{"compound": "stannite Cu2GeHgS4", "system": "-2.25% uniaxial strain along [110], other dimensions held", "method": "DFT (PBEsol)", "remark": "without LO-TO splitting", "highest-frequency Γ mode without LO–TO splitting [cm^-1]": 381}
{"compound": "tetragonal B2Ru2Tb", "space_group": "I4/mmm", "method": "DFT (r2SCAN)", "remark": "without LO-TO splitting", "highest-frequency Γ mode without LO–TO splitting [cm^-1]": 580}